lithium neodymium tetraphosphate (C2/c, #15), T = 600 K by DFT (r2SCAN) => median MFP of heat-carrying phonons 14 nm, median group velocity of heat-carrying phonons 3.0 km/s, median phonon lifetime (heat-carrying modes) 3.9 ps
AlFO4Sr3 (I4/mcm, #140), T = 300 K by DFT (r2SCAN) => median MFP of heat-carrying phonons 2.5 nm, median group velocity of heat-carrying phonons 2.7 km/s, median phonon lifetime (heat-carrying modes) 1.3 ps
MAX-phase niobium gallium carbide, T = 600 K by DFT (r2SCAN) => median MFP of heat-carrying phonons 15 nm, median group velocity of heat-carrying phonons 3.0 km/s, median phonon lifetime (heat-carrying modes) 5.5 ps
K2Mn3Te4 (Ibam, #72), T = 300 K by r2SCAN+rVV10 => median MFP of heat-carrying phonons 13 nm, median group velocity of heat-carrying phonons 1.5 km/s, median phonon lifetime (heat-carrying modes) 8.7 ps
gallium(II) sulfide (C2/m, #12), T = 300 K by r2SCAN+rVV10 => median MFP of heat-carrying phonons 60 nm, median group velocity of heat-carrying phonons 2.1 km/s, median phonon lifetime (heat-carrying modes) 26 ps
N2S2SeY4 (C2/m, #12), T = 300 K by DFT (r2SCAN) => median MFP of heat-carrying phonons 47 nm, median group velocity of heat-carrying phonons 2.8 km/s, median phonon lifetime (heat-carrying modes) 15 ps
defect antifluorite CoLi6O4, T = 300 K by r2SCAN+U => median MFP of heat-carrying phonons 25 nm, median group velocity of heat-carrying phonons 4.2 km/s, median phonon lifetime (heat-carrying modes) 4.6 ps
MgO3V (Cmcm, #63), T = 600 K by r2SCAN+U => median MFP of heat-carrying phonons 17 nm, median group velocity of heat-carrying phonons 3.9 km/s, median phonon lifetime (heat-carrying modes) 4.4 ps
AlSe3Y (Pm, #6), T = 300 K by r2SCAN+rVV10 => median MFP of heat-carrying phonons 8.1 nm, median group velocity of heat-carrying phonons 1.6 km/s, median phonon lifetime (heat-carrying modes) 5.6 ps
chloromagnesite (magnesium chloride), T = 300 K by r2SCAN+rVV10 => median MFP of heat-carrying phonons 16 nm, median group velocity of heat-carrying phonons 3.2 km/s, median phonon lifetime (heat-carrying modes) 4.3 ps
F2O3Te2 (P-1, #2), T = 300 K by r2SCAN+rVV10 => median MFP of heat-carrying phonons 19 nm, median group velocity of heat-carrying phonons 2.1 km/s, median phonon lifetime (heat-carrying modes) 8.8 ps
RhSbTh (F-43m, #216), T = 600 K by r2SCAN+rVV10 => median MFP of heat-carrying phonons 8.8 nm, median group velocity of heat-carrying phonons 2.1 km/s, median phonon lifetime (heat-carrying modes) 3.8 ps
L12 Rh3V, T = 600 K by DFT (r2SCAN) => median MFP of heat-carrying phonons 6.3 nm, median group velocity of heat-carrying phonons 2.3 km/s, median phonon lifetime (heat-carrying modes) 2.6 ps
BaMnO2Se (Cmcm), at 600 K by DFT (r2SCAN) => median MFP of heat-carrying phonons 8.2 nm, median group velocity of heat-carrying phonons 3.2 km/s, median phonon lifetime (heat-carrying modes) 2.3 ps
CoIn2TeO8 (Cmmm), at 600 K by r2SCAN+U => median MFP of heat-carrying phonons 8.4 nm, median group velocity of heat-carrying phonons 3.5 km/s, median phonon lifetime (heat-carrying modes) 2.2 ps
molybdenite (molybdenum disulfide) (P6_3/mmc, #194), T = 600 K by r2SCAN+rVV10 => median MFP of heat-carrying phonons 74 nm, median group velocity of heat-carrying phonons 3.7 km/s, median phonon lifetime (heat-carrying modes) 15 ps
ordered Al2CSe0.5S0.5 (I-4, #82), T = 300 K by DFT (r2SCAN) => median MFP of heat-carrying phonons 160 nm, median group velocity of heat-carrying phonons 4.0 km/s, median phonon lifetime (heat-carrying modes) 36 ps
Mg2N2Zn (I4/mmm, #139), T = 600 K by DFT (r2SCAN) => median MFP of heat-carrying phonons 13 nm, median group velocity of heat-carrying phonons 4.2 km/s, median phonon lifetime (heat-carrying modes) 3.1 ps
calcium magnesium nitride (P-3m1, #164), T = 300 K by DFT (r2SCAN) => median MFP of heat-carrying phonons 26 nm, median group velocity of heat-carrying phonons 5.3 km/s, median phonon lifetime (heat-carrying modes) 4.9 ps
gallium(III) telluride (I4_1md, #109), T = 300 K by r2SCAN+rVV10 => median MFP of heat-carrying phonons 36 nm, median group velocity of heat-carrying phonons 1.4 km/s, median phonon lifetime (heat-carrying modes) 22 ps
zinc diphosphide (Pna2_1, #33), T = 600 K by DFT (r2SCAN) => median MFP of heat-carrying phonons 190 nm, median group velocity of heat-carrying phonons 3.2 km/s, median phonon lifetime (heat-carrying modes) 45 ps
La2O5Pt2 (P4_2/m, #84), T = 300 K by DFT (r2SCAN) => median MFP of heat-carrying phonons 52 nm, median group velocity of heat-carrying phonons 2.4 km/s, median phonon lifetime (heat-carrying modes) 22 ps
Cu2MnS4Si (Pmn2_1, #31), T = 300 K by DFT (r2SCAN) => median MFP of heat-carrying phonons 120 nm, median group velocity of heat-carrying phonons 2.5 km/s, median phonon lifetime (heat-carrying modes) 36 ps
potassium plumbate (Pnma, #62), T = 300 K by DFT (r2SCAN) => median MFP of heat-carrying phonons 9.0 nm, median group velocity of heat-carrying phonons 1.9 km/s, median phonon lifetime (heat-carrying modes) 4.6 ps
VCo3 (Pm-3m), at 600 K by DFT (r2SCAN) => median MFP of heat-carrying phonons 14 nm, median group velocity of heat-carrying phonons 2.7 km/s, median phonon lifetime (heat-carrying modes) 5.4 ps
PtS4Sn (C2/m, #12), T = 300 K by r2SCAN+rVV10 => median MFP of heat-carrying phonons 130 nm, median group velocity of heat-carrying phonons 3.1 km/s, median phonon lifetime (heat-carrying modes) 34 ps
pyrite-type MgSe2, T = 300 K by DFT (r2SCAN) => median MFP of heat-carrying phonons 38 nm, median group velocity of heat-carrying phonons 2.0 km/s, median phonon lifetime (heat-carrying modes) 19 ps
CsIn7S9 (Pmmn, #59), T = 300 K by r2SCAN+rVV10 => median MFP of heat-carrying phonons 8.9 nm, median group velocity of heat-carrying phonons 1.4 km/s, median phonon lifetime (heat-carrying modes) 7.3 ps
InAsO3 (R3m), at 300 K by DFT (r2SCAN) => median MFP of heat-carrying phonons 56 nm, median group velocity of heat-carrying phonons 2.4 km/s, median phonon lifetime (heat-carrying modes) 21 ps
14H-silicon carbide (P3m1, #156), T = 600 K by DFT (r2SCAN) => median MFP of heat-carrying phonons 110 nm, median group velocity of heat-carrying phonons 6.7 km/s, median phonon lifetime (heat-carrying modes) 17 ps
M-yttrium tantalate (C2/c, #15), T = 600 K by DFT (r2SCAN) => median MFP of heat-carrying phonons 8.3 nm, median group velocity of heat-carrying phonons 2.9 km/s, median phonon lifetime (heat-carrying modes) 2.6 ps
MoN3Y (Cmcm, #63), T = 300 K by DFT (r2SCAN) => median MFP of heat-carrying phonons 48 nm, median group velocity of heat-carrying phonons 3.4 km/s, median phonon lifetime (heat-carrying modes) 12 ps